First-principles data

crystal  space group  system  functional  result
CaAu$_2$AgAl$_2$  #164  -  DFT (r2SCAN)  volume 19.7 Å³/atom
LuCuAl  #157  -  DFT (r2SCAN)  lattice constant a 7.004 Å; lattice constant c 3.784 Å
IrNiRu$_2$Cu$_2$  #12  -  MACE-MPA-0 (machine-learned potential)  shear modulus (Hill average) 99.06 GPa; Young's modulus (Hill average) 258.4 GPa; highest zone-centre vibration of the computed cell 214.3 cm⁻¹; energy of mixing from IrNi3Cu2 and IrRu3Cu2 in the P-3m1 structure 28.72 meV/atom; Poisson's ratio (Hill average) 0.304; longitudinal speed of sound in a polycrystal 5.347 km/s
ordered Hf$_{4.75}$Ti$_{0.25}$N$_2$  #1  -  DFT (PBEsol)  density of states within about 0.4 eV of the Fermi level 0.587 states/eV per atom
BaCo$_2$Ge$_2$  #139  Zn incorporated on the Co sublattice, 25% Zn  SCAN+rVV10  density of states within about 0.4 eV of the Fermi level 0.535 states/eV per atom; spin polarisation near the Fermi level 5.10 %; net spin moment of the cell 2.817 μB; largest spin moment on one atom 1.526 μB
ZrNi$_4$Ag  #216  neutral Zr vacancy, 24-atom cell  vdW-DF-C09  density of states within about 0.4 eV of the Fermi level 1.045 states/eV per atom; net spin moment of the cell 0.004 μB; largest spin moment on one atom 0.002 μB
MnCoP6  C2/m  neutral Co-on-Mn antisite, 32-atom cell  hybrid DFT (HSE06)  density of states within about 0.4 eV of the Fermi level 0.051 states/eV per atom; spin polarisation near the Fermi level -77.67 %; net spin moment of the cell 5.959 μB; largest spin moment on one atom 2.245 μB
Sb4O2S2TeSe  Cm  -  rev-vdW-DF2  bulk modulus 27 GPa